an O vacancy near the interface of Al2O3 on Al0.25Ga0.75N(0001), 3.6 Å into the amorphous Al2O3 from interface 1, the Ga face, (0001), of Al0.25Ga0.75N against Al2O3, at a site bonded to 3 Al | DFT-HSE06 (remark: one site in one model; includes a wider rearrangement of the stack; not converged with the cell's size; a lower structure may be missing; this method missed its lab check) | transition level above valence band of Al0.25Ga0.75N (+2/0) 3.06 eV | transition level below conduction band of Al0.25Ga0.75N (+2/0) 0.66 eV | transition level above valence band of amorphous Al2O3 (+2/0) 3.57 eV | transition level below conduction band of amorphous Al2O3 (+2/0) 1.87 eV
N vacancy near the interface of a Si$_3$N$_4$ layer on the polar faces of Al$_{0.25}$Ga$_{0.75}$N, 5.3 Å deep in a-Si$_3$N$_4$ on N-face Al$_{0.25}$Ga$_{0.75}$N (000$\bar{1}$), interface 2, 3 Si neighbours | DFT-r2SCAN (remark: one site in one model; includes a wider rearrangement of the stack; not converged with the cell's size; the same calculation in HSE06 missed its lab check) | transition level above valence band of Al0.25Ga0.75N (+3/+1) 1.39 eV